DFT results

1. a-In–Ga–Zn–O with cation ratio In:Ga:Zn = 3:1:1, In atom (bonded to 5 O; to 6 O without the defect; 2.01 Å from the defect) at an O vacancy (charge 0; the missing O was bonded to 3 In; nearest metals In at 1.7 Å, In at 1.9 Å, In at 2.0 Å, In at 3.6 Å and Zn at 3.7 Å): HSE06 on r2SCAN geometries (remark: such values missed their lab check, which had only other elements; a learned potential made the glass) ¹¹⁵In nuclear quadrupole coupling constant (C_Q) 194 MHz
2. bare a-HfO2 modified by 2:1 F-for-O replacement (0.8/nm²), recoil ejection of HfF from the surface, 20.49 eV recoil along the outward surface normal applied to HfF as a unit, bridging ligands included, 5 Hf-O and 1 F-Hf surface bonds, Hf 1.08 Å beneath the topmost atom, 1.19 nm² supercell, T = 0 K, single MD trajectory, fragment taken as the kicked atoms with any ligands carried along, less any that detached: r2SCAN molecular dynamics (remark: a learned potential made the glass) upward displacement of the departing fragment at t = 108.02 fs 3.52 angstrom, upward displacement of the departing fragment at t = 136.25 fs 4.03 angstrom, upward displacement of the departing fragment at t = 163.72 fs 4.53 angstrom, upward displacement of the departing fragment at t = 194.13 fs 5.04 angstrom, upward displacement of the departing fragment at t = 233.54 fs 5.52 angstrom